First-principles data

## ScZrRh2 (space group Fm-3m)
r2SCAN meta-GGA results
unit-cell parameter a: 6.500 Å
calculated density: 8.273 g/cc
mean nearest-neighbor separation: 2.814 Å